Q: What does HISS give for a neutral As vacancy (site 3 of 4) in a sheet of silicon diarsenide (SiAs2) (supercell size: 48 atoms)?
A: The calculated ε(lowest unoccupied) − ε(highest occupied) is 0.879 eV, the net spin magnetic moment per cell is 1 μ_B and the maximum local spin moment is 0.224 μ_B.